Computed values

Calculations on Hf2TiPd2Ni2Sb4 (space group #6) (at p = 8 GPa) with r2SCAN yield a density of states within about 0.4 eV of the Fermi level of 0.350 states/eV per atom.
Calculations on Ir2AgRh3Ni2Al8 (space group #38) with PBEsol yield a density of states within about 0.4 eV of the Fermi level of 0.393 states/eV per atom.
Calculations on MnFe2Ni8 (space group #12) with PBEsol yield a density of states within about 0.4 eV of the Fermi level of 1.117 states/eV per atom, a spin polarisation near the Fermi level of -32.61 % and a largest spin moment on one atom of 3.112 μB.
Calculations on Sc3YN2 (space group #194) with PBEsol yield a density of states within about 0.4 eV of the Fermi level of 0.708 states/eV per atom.